Calculated properties

We ran r2SCAN on r2SCAN+rVV10 geometries on the adsorbed product of the step O-H* + AlMe2(OiPr) → O-AlMe(OiPr)* + CH4 on hydroxyl-terminated beta-Ga₂O₃ (010) surface carrying 5.8 OH/nm² at terminal sites and 5.8 OH/nm² at bridging sites (coverage 0.73 per nm²) (remark: the product may have lower forms) and found that its vacuum level with the adsorbate relative to that of the adsorbate-free surface is -0.15 eV.
When the adsorbed product of the step O-Ta(NMe2)4* + O3 → O-Ta(NMe2)3(NMeCH2-OOOH)* (earlier: Ta(NMe2)5 binds at O-H and loses NMe2 as HNMe2) on (101)-oriented α-cristobalite SiO₂ with a single-silanol surface concentration of 4.9 × 10¹⁴ cm⁻² (coverage 0.61 per nm²) is calculated with r2SCAN on r2SCAN+rVV10 geometries (remark: the product may have lower forms), the vacuum level with the adsorbate relative to that of the adsorbate-free surface is -0.73 eV.